Simulation summary

## luzonite AlGa3As4 (P-43m)
HSEsol results
remark: doubtful: it includes the strain energy of another functional's geometry
excess enthalpy over a mechanical mixture of F4̄3m AlAs and F4̄3m GaAs: 2.313 meV atom⁻¹